DFT results

crystal & space group & system & functional & ΔEf [eV] \\
\hline
CoSiTi & P31m & neutral cobalt vacancy (VCo), pure-element reservoirs, 27-atom supercell & DFT-PBE & 2.4 \\